DFT results

| Crystal | Space group | Case | Method | Remark | Result |
|---|---|---|---|---|---|
| VTaO4 | Cmmm, no. 65 | (100) plane strained biaxially by +0.5% | DFT (PBE) | - | d_max from V to its first coordination shell 2.070 Å; strain along the (100) plane normal -0.183 % |
| NiCu4 | R-3m, no. 166 | - | MEAM (force field) | - | c44 48.95 GPa; isotropic Poisson ratio (VRH) 0.328; speed of sound (longitudinal, polycrystalline) 5.054 km/s; polycrystalline shear wave velocity 2.557 km/s; Debye temperature derived from elastic moduli 376.8 K |
| KGaBr3 | R3c, no. 161 | - | LAK | doubtful: it includes the strain energy of another functional's geometry | ΔEf -1.35 eV per atom |
| Pb6SeTe5 | C2/m, no. 12 | (100) plane strained biaxially by +1.2% | DFT (PBE) | doubtful | hole effective mass (harmonic mean over directions) 0.133 m0 |